Calculated properties

[HISS] Nb₇WCo₁₆ in P-43m, no. 215 (remark: doubtful: it includes the strain energy of another functional's geometry): energy of mixing from NbCo2 and WCo2 in the Fd-3m structure = 86.65 meV/atom